{"formula": "CaB2S4", "sg": "Cccm", "xc": "DSH", "theoretical direct band gap [eV]": 3.874}
{"formula": "C₁₆H₈S₃", "sg": "P2₁2₁2₁, No. 19", "xc": "r2SCAN+rVV10", "theoretical direct band gap [eV]": 3.041}
{"formula": "AgGaSe2O8", "sg": "C2/m", "xc": "DFT-LDA", "theoretical direct band gap [eV]": 1.439}
{"formula": "AgCdInMgS₄", "sg": "Cm, No. 8", "case": "[001]–[010] shear strain: +3.6%", "xc": "r2SCAN meta-GGA", "theoretical direct band gap [eV]": 0.843}
{"formula": "Cu₂Na₂PRb₂Sb", "sg": "Pm, No. 6", "xc": "B1WC", "theoretical direct band gap [eV]": 1.508, "median optical transition energy [eV]": 3.938}
{"formula": "KSnAs", "sg": "P63mc", "case": "+2% biaxial strain in the (10-10) plane", "xc": "HSE06@PBE", "theoretical direct band gap [eV]": 0.642}
{"formula": "CdLaPS", "sg": "R3̄m, No. 166", "xc": "BEEF-vdW", "theoretical direct band gap [eV]": 0.830}
{"formula": "Au₃C₆CsK₂", "sg": "C2/m, No. 12", "xc": "DFT (PBEsol)", "theoretical direct band gap [eV]": 2.070}